Calculated properties

| crystal | symmetry | case | functional | remark | quadrupole coupling eQVzz/h of ⁷³Ge [MHz] | net spin on the atom (in its Voronoi cell) [electrons] |
|---|---|---|---|---|---|---|
| alpha-quartz GeO₂ | P3₁21 | Al-on-Ge substitution, charge 0, spin 1/2, about C1 symmetry, nucleus: Ge with 4 O at 1.73 to 1.75 Å, 3.71 Å from the atom with the most spin | PBEsol on HSE06 geometries | HSE06, which gave the structure, may spread the hole too far | -11.9 | 0.000 |